DFT results

formula; space group; system; theory; remark; CBM effective mass [m_e]
Sr4Hf3O10; I4/mmm, No. 139; -1% biaxial strain in the (110) plane; GGA-PBEsol; -; 0.48
Sr2ZrHfO6; C2/m, No. 12; -; HSE06 hybrid DFT; -; 0.59
MoW3S8; Imm2, No. 44; -1% uniaxial strain along [100]; r2SCAN+D3(BJ); doubtful; 0.58
Sr3NiO4; Pm-3m, No. 221; -; HSE06 hybrid DFT; "not the ground state; doubtful"; 0.63
SrNiTeO6; P312; -; r2SCAN meta-GGA; -; 2.23
barium fluosilicate (BaSiF6); R-3, No. 148; on the lattice of SrSiF6; DFT-LDA; doubtful; 0.54
distrontium divanadate (Sr2V2O7); C2/m, No. 12; -; GGA-PBEsol; doubtful; 2.11
SiN2; Pa-3; -2.4% uniaxial strain along [001]; GFN1-xTB (tight binding); doubtful; 1.68
InGa2Al3As6; P3m1, No. 156; -0.8% uniaxial strain along [11-20]; r2SCAN meta-GGA; -; 0.16
aluminium(II) oxide (AlO); Imm2, No. 44; -2% biaxial strain in the (010) plane; HSE06 hybrid DFT; doubtful; 0.64
P4SO6; P21/c, No. 14; at 3 GPa; PBEsol+D3(BJ); -; 1.20
AgF2H; R-3m; +2% biaxial strain in the (0001) plane; GGA-PBEsol; -; 0.55